{"compound": "Pt2B", "system": "(10-11) film, approximately 10 Å thick", "method": "r2SCAN meta-GGA", "theoretical electronic band gap [eV]": 0.0}
{"compound": "Zn2Al3", "space_group": "#164", "system": "Ga-on-Al substitution (Ga(Al)) (next to 6 Al and 6 Zn), 1-in-21 replacement", "method": "vdW-DF-cx", "near-Fermi-level density of states (DOS, window half-width ≈ 0.4 eV) [states/eV per atom]": 0.349}
{"compound": "ordered KTe0.5Se1.5", "space_group": "#14", "method": "GAM", "remark": "doubtful: it includes the strain energy of another functional's geometry", "E_f [eV/atom]": -0.7}
{"compound": "Ag4SbSe4 (110) surface", "space_group": "#12", "system": "7.4 Å thick", "method": "HSE06 hybrid DFT", "conduction band minimum below the vacuum level [eV]": 5.7}
{"compound": "NbPdSi (010) surface", "space_group": "#62", "system": "7.5 Å thick", "method": "HSE12s", "theoretical electronic band gap [eV]": 0.0}
{"compound": "Ti4ZnGeC2", "space_group": "#187", "method": "PET-MAD-S 1.6 (machine-learned potential)", "V/N [A^3/atom]": 13}
{"compound": "SrGeOSe2 (100) surface", "space_group": "#19", "system": "7.0 Å thick", "method": "r2SCAN meta-GGA", "IP [eV]": 5.7}
{"compound": "Cd4Hg2SSe5", "space_group": "#146", "method": "DFT (PBEsol)", "theoretical energy gap between occupied and unoccupied states [eV]": 0.047}
{"compound": "In2Ga6N7Sb", "space_group": "Pm", "system": "neutral Li interstitial, 32-atom cell, from the pure elements", "method": "HSE06 hybrid DFT", "remark": "doubtful: it includes the strain energy of another functional's geometry", "E_f [eV]": -0.3}
{"compound": "sodium iodate (100) surface", "space_group": "#62", "system": "12.8 Å thick", "method": "SCAN+rVV10", "IP [eV]": 7.2}
{"compound": "TiSnPt2S8", "space_group": "#10", "system": "neutral Sn-on-S antisite defect (Sn(S)) (site 4 of 4), calculated in a cell of 24 atoms", "method": "DFT (PBEsol)", "maximum local spin moment [Bohr magnetons]": 0.000}
{"compound": "BaIrGe", "space_group": "P213", "system": "Ca substituting for Ba, 1 in 8", "method": "r2SCAN meta-GGA", "remark": "doubtful: the result may have an error that comes from the set-up or the analysis", "mean distance between the dopant and its 11 nearest neighbours [angstrom]": 3.416}
{"compound": "Nb3V2C2N3", "space_group": "#156", "method": "HISS", "near-Fermi-level density of states (DOS, window half-width ≈ 0.4 eV) [states/eV per atom]": 0.383}
{"compound": "SbVO4", "space_group": "#88", "method": "r2SCAN+rVV10", "electron effective mass m* [mₑ]": 0.87}
{"compound": "SrNiGe2 (001) surface", "space_group": "#63", "system": "6.3 Å thick", "method": "SevenNet-l3i5 (machine-learned potential)", "surface energy σ [J/m^2]": 0.7}
{"compound": "LaNiAu2", "space_group": "Cmcm", "system": "(001) surface, 15.0 Å film", "method": "HSE06 hybrid DFT", "remark": "doubtful: it includes the strain energy of another functional's geometry", "surface energy σ [J/m^2]": 1.1}